DFT results

Compound	Space group	System	Method	Volume [Å³/atom]
Al2 Ga1 P1 Sb2	P3m1, trigonal	+3.6% equibiaxial strain in (0001)	r²SCAN	27.8
C2 Ge1 Si11	R3m, rhombohedral	under uniaxial strain of -1.6% in the [0001] direction	SevenNet-0 (machine-learned potential)	17.1
Zn2Cd2SeTe3	C2	-	Stillinger-Weber (force field)	29.5
Ba3 O9 Y4	R3̄, rhombohedral	-	MACE-MPA-0+D3(BJ) (machine-learned potential)	17.3
Cd3 S4 Se1 Zn2	R3m, rhombohedral	under uniaxial strain of -0.5% in the [112̄0] direction	PBE0+SOC	23.7
PdSe2Br2Cl4	P-1	-	rVV10	28.2
InAl4As4Sb	R3m	-	LDA	24.8
Al1 Au3 Zn2	Cmmm, orthorhombic	-	HSE06	15.9